pristine Mo(110), C atom (bonded to H and 2 C, and to Mo of the surface; C-C 1.44 to 1.47 Å, C-surface Mo 2.46 Å) of intact adsorbed thiophene, adsorbed at an areal density of 0.89/nm²
functional: PBEsol ΔSCF on r²SCAN+rVV10 geometries
remark: its lab check passed, but had no case like this; at best metastable, as a reacted form is lower
C 1s core-level binding energy relative to EF (calibrated against one experimental peak): 284.72 eV

hydroxylated α-Al2O3(0001), with 15.3 bridging OH per nm², C atom (in C7H9Ru; bonded to 2 H and 2 C) of the adsorbed product of the step O-H* + Ru(EtCp)2 → O-Ru(EtCp)* + EtCpH, coverage 0.73 per nm²
functional: PBEsol ΔSCF on r²SCAN+rVV10 geometries
remark: its lab check passed, but had no case like this; the product may have lower forms
EB(C 1s) (adsorbate-free surface E_vac = 0, calibrated to one experimental line): 289.39 eV